Ga2AlCrO6 (R3), absolute temperature 300 K by r2SCAN+U -> κ_lat 16 W m-1 K-1, lattice thermal conductivity without isotope scattering 16 W m-1 K-1, κph with boundary scattering for 100 nm grains 8.3 W m-1 K-1, thermal diffusivity α (lattice only) 5.0 mm²/s, volumetric heat capacity at constant volume 3.12 MJ/(m³ K), heat-capacity-weighted anharmonic phonon linewidth as a percentage of frequency 1.3